Computed values

4H-SiC, interstitial Ru, net spin 1 μB at charge +1 and 0 μB at charge 0, in a metastable form at charge +1 / r²SCAN (remark: one charge is never the lowest (negative U); such energies were too low in their lab check) / E_em^vert (e⁻ capture, initial q = +1) 1.04 eV / vertical electron photoionization energy of the defect in charge state 0 1.85 eV / vertical emission energy for recombination of a valence band hole with the defect in charge state 0 0.75 eV / vertical valence-band-to-defect transition energy, initial charge +1 1.57 eV
attack of HF in water that breaks the Si-Si bond of Si(OH)₃-Si(GeH₃)₃ (a model cluster for SiGe), 3 further explicit waters, etchant at 1 mol/L, an alternative to the lowest path found, associative path / r²SCAN-D4/SMD//B3LYP-D4 (remark: this method missed its lab check) / Gibbs free energy of activation ΔG‡ at 25 °C for the greatest climb from the reactants or any previously reached minimum 56.0 kJ/mol
hydroxylated monoclinic HfO2(001), with 7.6 bridging OH per nm², N atom (in C11H24N3Zr; bonded to H, 2 C and Zr; donating an H bond to O) of reacted ZrCp(NMe2)3 (turned into C11H24N3Zr (with H from the slab, on Hf and O)), coverage 0.95 per nm² / HSE06 ΔSCF on r²SCAN+rVV10 geometries (remark: not checked against measurements; other products may be lower) / ΔBE N 1s vs. isolated ZrCp(NMe2)3 molecule (N bonded to 2 C and Zr, 3-atom average) 2.42 eV
rutile TiO2 with 2 Ga for Ti and 1 W for Ti in 16 formula units, lowest arrangement found, stress-free, space group Fmm2, the ideal rutile cell's axes a ≤ b, single domain at 0 K and fixed strain / r²SCAN+rVV10 with PBEsol's Born charges and ε∞ (remark: this method missed its lab check; functionals disagree over twofold along one direction; the cell is polar, so this may be a frozen ferroelectric's response; undoped rutile TiO2 comes out much too soft) / min. principal dielectric constant (static) 214 / intermediate principal static relative permittivity 239 / largest eigenvalue of the static dielectric tensor 249